DFT (r2SCAN) predicts that Li<sub>3</sub>Dy<sub>2</sub>ErS<sub>6</sub> (C2/m) has a volume of 20.2 Å³/atom. r²SCAN+rVV10 predicts that C<sub>18</sub>H<sub>19</sub>BrO<sub>2</sub> (P2<sub>1</sub>) has a volume of 8.9 Å³/atom. DFT (r2SCAN) predicts that Ca<sub>3</sub>Sn<sub>2</sub>S<sub>7</sub> (Pbam) has a volume of 22.7 Å³/atom. r²SCAN+U gives RaLa<sub>2</sub>Cr<sub>2</sub>O<sub>7</sub> (I4/mmm) a volume of 13.4 Å³/atom. DFT (r2SCAN) predicts that ScNb5Mo6 (Immm) has a volume of 16.9 Å³/atom. DFT (r2SCAN) predicts that La<sub>5</sub>Zn<sub>2</sub>In<sub>5</sub> (C2/m) has a volume of 28.3 Å³/atom. DFT (r2SCAN) gives Ti<sub>2</sub>IrSi<sub>2</sub> (P4/mbm) a volume of 14.6 Å³/atom. r²SCAN+U gives NpMoO<sub>4</sub> (Cmmm) a volume of 13.3 Å³/atom.